Simulation summary

## V2CAs MAX phase
r2SCAN meta-GGA results
bulk modulus: 215 GPa

## MgThF6 [R-3], no spin
r2SCAN+rVV10 results
bulk modulus: 24 GPa

## CaMgO2 (calcium magnesium oxide) [R-3m]
r2SCAN meta-GGA results
bulk modulus: 136 GPa

## BeB2C2 [I-42d]
GGA-PBE results
bulk modulus: 283 GPa

## AlCr2O5 [C2/c]
GGA-PBE results
bulk modulus: 201 GPa

## Mg4CoO5 [I4/m]
r2SCAN+U results
bulk modulus: 172 GPa

## Li2NiAl2O5 [Cm]
r2SCAN meta-GGA results
bulk modulus: 176 GPa

## Y2AgAu [Fm-3m]
r2SCAN meta-GGA results
bulk modulus: 84 GPa

## RaRuPdSb2 [P4/nmm]
r2SCAN meta-GGA results
bulk modulus: 56 GPa

## LaMgZn2 [Fm-3m]
GGA-PBE results
bulk modulus: 53 GPa

## Nb3Si2 [P4/mbm]
r2SCAN meta-GGA results
bulk modulus: 203 GPa

## LiAlO2 (lithium aluminate) [C2/m]
r2SCAN meta-GGA results
bulk modulus: 171 GPa

## TlAgTe [P213]
r2SCAN+rVV10 results
bulk modulus: 32 GPa

## BaLa2O4 [Fd-3m], no spin
r2SCAN meta-GGA results
bulk modulus: 93 GPa

## TlWF7 [R3]
r2SCAN+rVV10 results
bulk modulus: 27 GPa

## L12 NbCo3
r2SCAN meta-GGA results
bulk modulus: 236 GPa

## Ir3BeB2 [P63/mmc]
r2SCAN meta-GGA results
bulk modulus: 292 GPa

## CdSb2O6 [P-31m]
r2SCAN+rVV10 results
bulk modulus: 134 GPa

## GdPtPb [P-62m]
r2SCAN meta-GGA results
bulk modulus: 104 GPa

## KHgF3 [Pnma]
r2SCAN+rVV10 results
bulk modulus: 55 GPa

## Y4Cu7Be2Si7 [P4mm]
GGA-PBE results
bulk modulus: 112 GPa

## BeMnAlO4 [Imma]
r2SCAN+U results
bulk modulus: 201 GPa

## ordered Cs0.5Rb0.5Au [Fm-3m]
r2SCAN+rVV10 results
bulk modulus: 18 GPa

## SrYbGa4H4 [P-3m1]
r2SCAN meta-GGA results
bulk modulus: 55 GPa